Relaxed structures from a DFT study of interstitial H at the 1/2⟨110⟩ edge dislocation in Au (Fm-3m)

They can include metastable forms and reference structures, such as a clean host or a free molecule. Learned potentials proposed many of the starting structures, and made any amorphous part.

The defect in the dipole's cell (Au744H), relaxed in PBEsol with the first 496 atoms held:
745
Lattice="45.2454 0 0 0.075 28.1256 2.5003 0 0 10.0012" pbc="T T T"
Au 8.725 1.284 0.74
Au 23.876 1.319 0.722
Au 11.742 1.388 0.701
Au 14.77 1.437 0.68
Au 17.816 1.442 0.676
Au 20.855 1.407 0.688
Au 36.059 7.801 0.727
Au 38.954 7.782 0.73
Au 41.85 7.791 0.73
Au 44.748 7.834 0.726
Au 2.397 7.917 0.72
Au 30.279 7.947 0.721
Au 33.164 7.853 0.723
Au 5.265 8.04 0.729
Au 27.429 8.082 0.746
Au 2.692 1.002 0.824
Au 5.706 1.143 0.784
Au 8.085 8.195 0.786
Au 24.631 8.24 0.828
Au 10.857 8.327 0.906
Au 21.872 8.342 0.965
Au 19.122 8.338 1.106
Au 13.607 8.359 1.054
Au 16.362 8.323 1.15
Au 13.216 3.692 1.431
Au 16.287 3.703 1.404
Au 19.368 3.695 1.414
Au 7.133 3.493 1.539
Au 25.469 3.533 1.517
Au 10.166 3.622 1.484
Au 22.427 3.647 1.46
Au 1.121 3.234 1.616
Au 43.388 3.154 1.634
Au 4.117 3.352 1.584
Au 28.494 3.389 1.567
Au 40.397 10.148 1.553
Au 0.866 10.234 1.57
Au 34.683 10.187 1.561
Au 37.539 10.153 1.553
Au 43.256 10.17 1.56
Au 3.706 10.35 1.588
Au 31.834 10.263 1.575
Au 29.002 10.393 1.602
Au 6.524 10.511 1.628
Au 26.188 10.561 1.65
Au 9.333 10.673 1.691
Au 23.378 10.706 1.72
Au 3.58 17.543 1.659
Au 6.395 17.71 1.705
Au 9.23 17.838 1.727
Au 12.082 17.915 1.736
Au 14.941 17.947 1.742
Au 17.8 17.95 1.741
Au 20.657 17.926 1.733
Au 23.508 17.863 1.718
Au 12.148 10.764 1.77
Au 14.959 10.774 1.836
Au 17.758 10.766 1.849
Au 20.563 10.766 1.799
Au 14.734 5.961 2.128
Au 17.836 5.956 2.11
Au 11.62 5.932 2.216
Au 20.948 5.943 2.174
Au 27.104 5.74 2.337
Au 8.536 5.837 2.303
Au 24.056 5.868 2.272
Au 41.877 5.451 2.424
Au 44.818 5.5 2.414
Au 2.53 5.586 2.391
Au 30.101 5.614 2.378
Au 5.511 5.705 2.356
Au 41.815 12.536 2.389
Au 44.653 12.575 2.41
Au 2.242 12.672 2.435
Au 22.379 27.209 2.439
Au 13.37 27.258 2.431
Au 16.373 27.289 2.425
Au 19.377 27.273 2.427
Au 5.064 12.825 2.466
Au 27.656 12.873 2.475
Au 7.881 12.995 2.504
Au 24.837 13.035 2.514
Au 10.707 13.117 2.546
Au 2.024 19.863 2.49
Au 4.35 26.916 2.527
Au 7.366 27.061 2.485
Au 10.372 27.181 2.451
Au 22.01 13.134 2.558
Au 13.537 13.169 2.586
Au 16.361 13.175 2.608
Au 19.182 13.169 2.596
Au 4.832 20.02 2.564
Au 7.691 20.152 2.58
Au 10.581 20.245 2.574
Au 13.479 20.298 2.568
Au 16.376 20.317 2.565
Au 19.271 20.307 2.564
Au 22.166 20.265 2.566
Au 10.233 1.343 3.22
Au 25.387 1.255 3.243
Au 13.253 1.419 3.188
Au 16.292 1.444 3.176
Au 19.338 1.43 3.18
Au 22.366 1.37 3.203
Au 34.611 7.822 3.225
Au 37.507 7.788 3.229
Au 40.402 7.783 3.231
Au 43.299 7.808 3.229
Au 0.952 7.87 3.223
Au 31.719 7.895 3.221
Au 3.836 7.973 3.221
Au 28.848 8.009 3.228
Au 6.682 8.115 3.25
Au 1.189 0.941 3.341
Au 4.198 1.07 3.305
Au 7.216 1.216 3.263
Au 26.023 8.162 3.279
Au 9.475 8.27 3.34
Au 0.808 15.003 3.265
Au 3.63 15.142 3.306
Au 6.448 15.313 3.343
Au 26.282 15.355 3.34
Au 23.248 8.304 3.393
Au 9.273 15.454 3.371
Au 12.109 15.536 3.394
Au 20.619 15.545 3.396
Au 23.454 15.48 3.37
Au 14.947 15.566 3.411
Au 17.783 15.567 3.412
Au 6.047 22.423 3.434
Au 9.021 22.534 3.402
Au 11.973 22.612 3.381
Au 20.78 22.63 3.375
Au 23.728 22.563 3.391
Au 14.911 22.654 3.371
Au 17.844 22.66 3.369
Au 12.233 8.358 3.48
Au 20.498 8.352 3.541
Au 3.036 22.29 3.481
Au 14.983 8.34 3.616
Au 17.743 8.322 3.647
Au 14.748 3.701 3.913
Au 17.829 3.701 3.905
Au 20.9 3.68 3.934
Au 26.984 3.461 4.044
Au 8.648 3.562 4.013
Au 23.95 3.597 3.988
Au 11.689 3.666 3.956
Au 44.876 3.189 4.128
Au 2.616 3.289 4.102
Au 5.622 3.421 4.063
Au 38.968 10.148 4.053
Au 33.257 10.219 4.068
Au 36.11 10.166 4.057
Au 41.827 10.155 4.056
Au 44.685 10.196 4.064
Au 2.288 10.285 4.078
Au 30.415 10.321 4.086
Au 5.117 10.426 4.105
Au 27.593 10.475 4.123
Au 2.176 17.46 4.127
Au 7.929 10.596 4.157
Au 24.784 10.642 4.183
Au 10.74 10.73 4.23
Au 4.986 17.629 4.186
Au 7.81 17.78 4.218
Au 24.928 17.812 4.209
Au 10.655 17.883 4.233
Au 13.511 17.936 4.24
Au 19.228 17.942 4.238
Au 22.084 17.901 4.227
Au 16.371 17.952 4.243
Au 4.433 24.638 4.248
Au 7.445 24.777 4.207
Au 10.434 24.886 4.177
Au 22.317 24.912 4.167
Au 13.409 24.956 4.161
Au 16.376 24.985 4.156
Au 19.343 24.97 4.157
Au 21.971 10.748 4.261
Au 13.555 10.776 4.307
Au 19.159 10.769 4.331
Au 16.359 10.767 4.351
Au 16.286 5.958 4.608
Au 19.389 5.955 4.633
Au 22.508 5.913 4.725
Au 13.179 5.955 4.667
Au 7.017 5.772 4.833
Au 25.588 5.808 4.809
Au 10.07 5.893 4.764
Au 40.41 5.44 4.926
Au 1.049 5.539 4.904
Au 43.346 5.471 4.921
Au 4.016 5.642 4.875
Au 31.586 5.562 4.893
Au 28.608 5.674 4.86
Au 43.234 12.549 4.899
Au 0.826 12.616 4.923
Au 11.871 27.226 4.939
Au 20.878 27.247 4.931
Au 14.871 27.28 4.927
Au 17.875 27.287 4.926
Au 3.654 12.743 4.95
Au 29.065 12.788 4.957
Au 6.472 12.912 4.985
Au 26.247 12.959 4.994
Au 9.293 13.065 5.025
Au 23.424 13.094 5.036
Au 3.421 19.942 5.036
Au 2.84 26.845 5.049
Au 5.859 26.99 5.006
Au 8.871 27.126 4.967
Au 23.88 27.16 4.952
Au 12.122 13.151 5.067
Au 14.95 13.175 5.101
Au 17.771 13.173 5.106
Au 20.595 13.158 5.079
Au 6.256 20.09 5.077
Au 9.134 20.204 5.078
Au 23.612 20.23 5.068
Au 12.03 20.277 5.071
Au 14.928 20.312 5.066
Au 17.823 20.316 5.064
Au 20.719 20.291 5.065
Au 8.725 1.284 5.741
Au 23.876 1.319 5.722
Au 11.742 1.388 5.702
Au 14.77 1.437 5.68
Au 17.816 1.442 5.676
Au 20.855 1.407 5.689
Au 36.059 7.801 5.728
Au 38.954 7.782 5.73
Au 41.85 7.791 5.731
Au 44.748 7.834 5.727
Au 2.397 7.917 5.721
Au 30.279 7.947 5.722
Au 33.164 7.853 5.723
Au 5.265 8.04 5.729
Au 27.429 8.082 5.746
Au 2.692 1.002 5.825
Au 5.706 1.143 5.785
Au 8.085 8.195 5.787
Au 24.631 8.24 5.829
Au 2.22 15.065 5.786
Au 5.039 15.228 5.826
Au 10.857 8.327 5.907
Au 7.859 15.39 5.858
Au 24.869 15.425 5.856
Au 10.69 15.503 5.884
Au 22.037 15.52 5.884
Au 13.528 15.556 5.904
Au 16.365 15.569 5.914
Au 19.2 15.56 5.907
Au 7.538 22.482 5.917
Au 10.499 22.578 5.89
Au 13.443 22.638 5.875
Au 19.311 22.649 5.871
Au 22.252 22.601 5.881
Au 16.378 22.661 5.87
Au 21.872 8.342 5.966
Au 4.548 22.358 5.955
Au 19.122 8.338 6.106
Au 13.607 8.359 6.054
Au 16.362 8.323 6.15
Au 13.216 3.692 6.431
Au 16.287 3.703 6.404
Au 19.368 3.695 6.415
Au 7.133 3.493 6.54
Au 25.469 3.533 6.517
Au 10.166 3.622 6.485
Au 22.427 3.648 6.46
Au 1.121 3.234 6.617
Au 43.388 3.154 6.635
Au 4.117 3.352 6.585
Au 28.494 3.389 6.568
Au 40.397 10.148 6.554
Au 0.866 10.234 6.57
Au 34.683 10.187 6.562
Au 37.539 10.153 6.554
Au 43.256 10.17 6.56
Au 3.706 10.35 6.589
Au 31.834 10.263 6.576
Au 29.002 10.393 6.602
Au 6.524 10.511 6.628
Au 26.188 10.561 6.65
Au 9.333 10.673 6.692
Au 23.378 10.706 6.721
Au 3.58 17.543 6.66
Au 6.395 17.71 6.705
Au 9.23 17.838 6.727
Au 12.082 17.915 6.737
Au 14.941 17.947 6.742
Au 17.8 17.95 6.742
Au 20.657 17.926 6.733
Au 23.508 17.863 6.719
Au 5.942 24.71 6.727
Au 8.942 24.836 6.69
Au 11.923 24.926 6.667
Au 20.829 24.947 6.661
Au 23.809 24.867 6.678
Au 14.893 24.976 6.658
Au 17.859 24.983 6.656
Au 12.148 10.764 6.77
Au 14.959 10.774 6.837
Au 17.758 10.766 6.85
Au 20.563 10.766 6.8
Au 2.92 24.567 6.774
Au 14.734 5.961 7.129
Au 17.836 5.956 7.11
Au 11.62 5.933 7.217
Au 20.948 5.943 7.175
Au 27.104 5.74 7.338
Au 8.536 5.837 7.304
Au 24.056 5.868 7.272
Au 41.877 5.451 7.425
Au 44.818 5.5 7.414
Au 2.53 5.586 7.392
Au 30.101 5.614 7.378
Au 5.511 5.705 7.356
Au 41.815 12.536 7.39
Au 44.653 12.575 7.411
Au 2.242 12.672 7.436
Au 22.379 27.209 7.44
Au 13.37 27.258 7.432
Au 16.373 27.289 7.426
Au 19.377 27.273 7.427
Au 5.064 12.825 7.467
Au 27.656 12.873 7.475
Au 7.881 12.995 7.505
Au 24.837 13.035 7.515
Au 10.707 13.117 7.547
Au 2.024 19.863 7.491
Au 4.35 26.916 7.527
Au 7.366 27.061 7.486
Au 10.372 27.181 7.452
Au 22.01 13.134 7.559
Au 13.537 13.169 7.587
Au 16.361 13.175 7.608
Au 19.182 13.169 7.597
Au 4.832 20.02 7.564
Au 7.691 20.152 7.581
Au 10.581 20.245 7.575
Au 13.479 20.298 7.568
Au 16.376 20.317 7.565
Au 19.271 20.307 7.565
Au 22.166 20.265 7.567
Au 10.233 1.343 8.22
Au 25.387 1.255 8.244
Au 13.253 1.419 8.188
Au 16.292 1.444 8.177
Au 19.338 1.43 8.18
Au 22.366 1.37 8.203
Au 34.611 7.822 8.226
Au 37.507 7.788 8.23
Au 40.402 7.783 8.231
Au 43.299 7.808 8.229
Au 0.952 7.87 8.224
Au 31.719 7.895 8.221
Au 3.836 7.973 8.222
Au 28.848 8.009 8.229
Au 1.189 0.941 8.341
Au 4.198 1.07 8.306
Au 7.216 1.216 8.263
Au 6.682 8.115 8.25
Au 26.023 8.162 8.279
Au 9.475 8.27 8.34
Au 0.808 15.003 8.265
Au 3.63 15.142 8.307
Au 6.448 15.313 8.344
Au 26.282 15.355 8.34
Au 23.248 8.304 8.393
Au 9.273 15.454 8.372
Au 12.109 15.536 8.395
Au 20.619 15.545 8.397
Au 23.454 15.48 8.37
Au 14.947 15.566 8.411
Au 17.783 15.567 8.413
Au 6.047 22.423 8.435
Au 9.021 22.534 8.402
Au 11.973 22.612 8.381
Au 20.78 22.63 8.375
Au 23.728 22.563 8.391
Au 14.911 22.654 8.372
Au 17.844 22.66 8.37
Au 12.233 8.358 8.481
Au 20.498 8.352 8.541
Au 3.036 22.29 8.481
Au 14.983 8.34 8.616
Au 17.743 8.322 8.647
Au 14.749 3.701 8.913
Au 17.829 3.701 8.905
Au 20.9 3.68 8.934
Au 26.984 3.461 9.044
Au 8.648 3.562 9.013
Au 23.95 3.597 8.989
Au 11.689 3.666 8.957
Au 44.876 3.189 9.128
Au 2.616 3.289 9.102
Au 5.622 3.421 9.064
Au 38.968 10.148 9.053
Au 33.257 10.219 9.068
Au 36.11 10.166 9.057
Au 41.827 10.155 9.056
Au 44.685 10.196 9.065
Au 2.288 10.285 9.078
Au 30.415 10.321 9.087
Au 5.117 10.426 9.106
Au 27.593 10.475 9.123
Au 2.176 17.46 9.128
Au 7.928 10.596 9.157
Au 24.784 10.642 9.183
Au 10.74 10.73 9.23
Au 4.986 17.629 9.186
Au 7.81 17.78 9.219
Au 24.928 17.812 9.209
Au 10.655 17.883 9.233
Au 13.511 17.936 9.24
Au 19.228 17.942 9.238
Au 22.084 17.901 9.227
Au 16.371 17.952 9.243
Au 4.433 24.638 9.249
Au 7.445 24.777 9.207
Au 10.434 24.886 9.177
Au 22.317 24.912 9.168
Au 13.409 24.956 9.161
Au 16.376 24.985 9.156
Au 19.343 24.97 9.158
Au 21.971 10.748 9.261
Au 13.555 10.776 9.308
Au 19.159 10.769 9.332
Au 16.359 10.767 9.352
Au 16.286 5.958 9.609
Au 19.389 5.955 9.633
Au 22.508 5.913 9.726
Au 13.179 5.955 9.667
Au 7.017 5.772 9.833
Au 25.588 5.808 9.81
Au 10.07 5.893 9.765
Au 40.41 5.44 9.926
Au 1.049 5.539 9.905
Au 43.346 5.471 9.921
Au 4.016 5.642 9.875
Au 31.586 5.562 9.893
Au 28.608 5.674 9.86
Au 43.234 12.549 9.9
Au 0.826 12.616 9.923
Au 11.871 27.226 9.94
Au 20.878 27.247 9.932
Au 14.871 27.28 9.928
Au 17.875 27.287 9.926
Au 3.654 12.743 9.951
Au 29.065 12.788 9.958
Au 6.472 12.912 9.985
Au 26.247 12.959 9.995
Au 9.293 13.065 10.026
Au 23.424 13.094 10.037
Au 3.421 19.942 10.036
Au 2.84 26.845 10.049
Au 5.859 26.99 10.006
Au 8.871 27.126 9.967
Au 23.88 27.16 9.953
Au 12.122 13.151 10.068
Au 14.95 13.175 10.101
Au 17.771 13.173 10.107
Au 20.595 13.158 10.08
Au 6.256 20.09 10.078
Au 9.134 20.204 10.079
Au 23.612 20.23 10.069
Au 12.03 20.277 10.071
Au 14.928 20.312 10.066
Au 17.823 20.316 10.065
Au 20.719 20.291 10.066
Au 2.22 15.065 10.787
Au 5.039 15.228 10.826
Au 7.859 15.39 10.859
Au 24.869 15.425 10.856
Au 10.69 15.503 10.884
Au 22.037 15.52 10.884
Au 13.528 15.556 10.905
Au 16.365 15.569 10.915
Au 19.2 15.56 10.907
Au 7.538 22.482 10.917
Au 10.499 22.578 10.89
Au 13.443 22.638 10.875
Au 19.311 22.649 10.872
Au 22.252 22.601 10.882
Au 16.378 22.661 10.87
Au 4.548 22.358 10.956
Au 5.941 24.71 11.727
Au 8.942 24.836 11.691
Au 11.923 24.926 11.668
Au 20.829 24.947 11.661
Au 23.809 24.867 11.679
Au 14.893 24.976 11.658
Au 17.859 24.983 11.656
Au 2.92 24.567 11.774
Au 35.929 0.836 0.849
Au 32.931 0.917 0.831
Au 29.913 1.046 0.807
Au 26.895 1.187 0.766
Au 38.927 0.806 0.862
Au 41.937 0.834 0.867
Au 44.936 0.894 0.853
Au 37.453 3.12 1.633
Au 40.417 3.116 1.636
Au 34.487 3.17 1.621
Au 31.503 3.262 1.599
Au 0.772 17.392 1.591
Au 31.972 17.425 1.591
Au 29.163 17.584 1.655
Au 26.345 17.745 1.696
Au 36.253 19.731 2.227
Au 41.763 19.739 2.224
Au 39.012 19.762 2.157
Au 38.944 5.437 2.425
Au 33.067 5.519 2.403
Au 36.012 5.46 2.418
Au 36.143 12.545 2.392
Au 38.979 12.529 2.381
Au 33.306 12.599 2.414
Au 30.476 12.71 2.442
Au 44.509 19.748 2.363
Au 33.497 19.766 2.373
Au 30.727 19.901 2.491
Au 28.393 26.963 2.51
Au 25.382 27.1 2.47
Au 27.914 20.054 2.552
Au 25.053 20.18 2.568
Au 34.444 26.709 2.57
Au 37.479 26.654 2.595
Au 40.54 26.669 2.621
Au 43.563 26.697 2.603
Au 1.333 26.783 2.57
Au 31.407 26.831 2.553
Au 37.576 14.924 3.194
Au 40.398 14.918 3.193
Au 43.224 14.933 3.223
Au 34.75 14.951 3.224
Au 34.43 0.871 3.343
Au 31.426 0.975 3.319
Au 28.406 1.114 3.289
Au 31.921 15.034 3.266
Au 29.101 15.186 3.306
Au 37.427 0.813 3.359
Au 40.429 0.81 3.364
Au 43.436 0.858 3.365
Au 26.691 22.457 3.416
Au 32.732 22.211 3.527
Au 29.683 22.329 3.455
Au 35.879 22.142 3.629
Au 45.218 22.181 3.557
Au 39.039 22.14 3.715
Au 42.119 22.136 3.652
Au 38.996 17.326 3.947
Au 36.194 17.32 3.986
Au 41.798 17.316 3.979
Au 35.971 3.139 4.129
Au 38.936 3.112 4.136
Au 41.901 3.13 4.136
Au 32.996 3.212 4.112
Au 30.002 3.322 4.085
Au 44.61 17.345 4.053
Au 33.379 17.367 4.055
Au 30.568 17.5 4.125
Au 27.757 17.668 4.179
Au 28.303 24.682 4.231
Au 25.303 24.813 4.193
Au 34.376 24.432 4.307
Au 1.406 24.503 4.301
Au 31.319 24.547 4.279
Au 37.463 24.389 4.358
Au 40.562 24.402 4.399
Au 43.613 24.42 4.357
Au 37.627 19.769 4.668
Au 40.388 19.756 4.675
Au 34.876 19.745 4.791
Au 43.136 19.732 4.792
Au 37.479 5.444 4.922
Au 34.541 5.485 4.912
Au 37.561 12.534 4.884
Au 40.397 12.527 4.884
Au 31.889 12.646 4.928
Au 34.724 12.566 4.902
Au 0.641 19.794 4.933
Au 32.118 19.826 4.936
Au 29.328 19.98 5.029
Au 29.903 26.892 5.032
Au 26.888 27.033 4.991
Au 26.489 20.122 5.064
Au 38.997 26.647 5.108
Au 35.958 26.676 5.08
Au 42.053 26.675 5.118
Au 45.071 26.733 5.09
Au 32.933 26.758 5.058
Au 36.164 14.929 5.708
Au 38.988 14.919 5.689
Au 41.81 14.922 5.705
Au 33.334 14.982 5.746
Au 44.639 14.959 5.744
Au 32.928 0.919 5.833
Au 29.918 1.042 5.804
Au 26.896 1.186 5.767
Au 30.51 15.105 5.787
Au 27.692 15.272 5.824
Au 35.929 0.834 5.854
Au 38.928 0.803 5.861
Au 41.93 0.827 5.864
Au 44.934 0.893 5.855
Au 28.181 22.394 5.935
Au 25.207 22.513 5.903
Au 1.512 22.229 6.014
Au 34.281 22.173 6.049
Au 31.193 22.264 5.973
Au 43.67 22.151 6.106
Au 37.447 22.141 6.165
Au 40.569 22.135 6.187
Au 34.786 17.335 6.516
Au 37.599 17.322 6.455
Au 40.395 17.322 6.456
Au 43.203 17.321 6.514
Au 37.455 3.12 6.633
Au 40.417 3.115 6.636
Au 34.486 3.171 6.621
Au 31.502 3.263 6.6
Au 0.772 17.392 6.592
Au 31.972 17.426 6.592
Au 29.164 17.585 6.655
Au 26.345 17.745 6.696
Au 26.801 24.75 6.712
Au 35.908 24.42 6.821
Au 32.848 24.485 6.787
Au 45.134 24.453 6.831
Au 29.812 24.611 6.754
Au 38.996 24.389 6.881
Au 42.086 24.401 6.881
Au 36.254 19.732 7.218
Au 41.76 19.739 7.223
Au 39.003 19.776 7.151
Au 38.944 5.437 7.425
Au 33.067 5.519 7.404
Au 36.012 5.46 7.418
Au 36.143 12.545 7.393
Au 38.978 12.529 7.382
Au 33.306 12.599 7.415
Au 30.476 12.71 7.442
Au 44.507 19.749 7.364
Au 33.502 19.776 7.365
Au 30.73 19.902 7.49
Au 31.42 26.82 7.544
Au 28.396 26.961 7.512
Au 25.382 27.1 7.471
Au 27.915 20.054 7.553
Au 25.054 20.18 7.568
Au 34.442 26.713 7.575
Au 37.473 26.652 7.603
Au 40.521 26.651 7.61
Au 43.561 26.695 7.607
Au 1.333 26.783 7.572
Au 37.576 14.925 8.195
Au 40.399 14.917 8.193
Au 43.224 14.934 8.223
Au 34.75 14.951 8.226
Au 34.433 0.87 8.341
Au 31.422 0.98 8.322
Au 28.407 1.113 8.287
Au 31.92 15.033 8.267
Au 29.101 15.187 8.306
Au 37.426 0.812 8.355
Au 40.43 0.811 8.364
Au 43.432 0.855 8.361
Au 26.692 22.457 8.419
Au 32.701 22.212 8.492
Au 35.824 22.166 8.529
Au 29.683 22.328 8.455
Au 45.22 22.181 8.558
Au 39.012 22.137 8.683
Au 42.118 22.134 8.651
Au 39 17.323 8.946
Au 36.196 17.326 8.982
Au 41.798 17.317 8.98
Au 35.972 3.14 9.128
Au 38.935 3.111 9.136
Au 41.901 3.13 9.136
Au 32.998 3.212 9.113
Au 30.001 3.324 9.086
Au 44.61 17.345 9.053
Au 33.375 17.364 9.053
Au 30.567 17.502 9.127
Au 27.756 17.668 9.179
Au 28.305 24.681 9.231
Au 25.302 24.813 9.194
Au 34.349 24.447 9.314
Au 1.406 24.504 9.303
Au 31.324 24.546 9.273
Au 37.463 24.384 9.371
Au 40.545 24.392 9.382
Au 43.61 24.418 9.357
Au 37.628 19.758 9.673
Au 40.384 19.764 9.67
Au 34.869 19.728 9.792
Au 43.133 19.731 9.792
Au 37.479 5.444 9.923
Au 34.541 5.485 9.913
Au 37.561 12.533 9.885
Au 40.397 12.528 9.884
Au 31.89 12.647 9.929
Au 34.724 12.566 9.903
Au 0.64 19.794 9.932
Au 32.118 19.831 9.936
Au 29.329 19.979 10.03
Au 29.906 26.891 10.029
Au 26.889 27.032 9.99
Au 26.49 20.122 10.064
Au 39.001 26.648 10.109
Au 35.957 26.66 10.09
Au 42.043 26.669 10.11
Au 45.069 26.731 10.091
Au 32.923 26.767 10.065
H 35.924 22.059 10.37
Au 36.164 14.93 10.707
Au 38.987 14.92 10.69
Au 41.81 14.922 10.705
Au 33.335 14.984 10.747
Au 44.639 14.958 10.744
Au 30.509 15.104 10.787
Au 27.692 15.272 10.825
Au 28.187 22.394 10.935
Au 25.208 22.513 10.903
Au 1.511 22.229 11.015
Au 31.198 22.267 10.986
Au 43.665 22.149 11.107
Au 34.194 22.182 11.068
Au 37.556 22.142 11.234
Au 40.574 22.136 11.181
Au 34.788 17.336 11.517
Au 37.598 17.322 11.456
Au 40.397 17.321 11.456
Au 43.204 17.32 11.514
Au 26.801 24.749 11.711
Au 32.824 24.505 11.809
Au 45.132 24.452 11.83
Au 29.808 24.614 11.754
Au 35.915 24.396 11.857
Au 39.042 24.415 11.9
Au 42.088 24.405 11.877
